We ran HSE06 on r2SCAN geometries on a Zn atom (bonded to 4 O; 3.66 Å from the defect) at an O vacancy (charge 0; the missing O was bonded to 3 In and 1 Ga; nearest metals In at 1.5 Å, In at 2.1 Å, Ga at 2.5 Å, In at 2.8 Å and Ga at 3.5 Å) in InGaZnO4 (amorphous) (remark: such values missed their lab check; a learned potential made the glass) and found that its quadrupole coupling C_Q of ⁶⁷Zn is 17.7 MHz.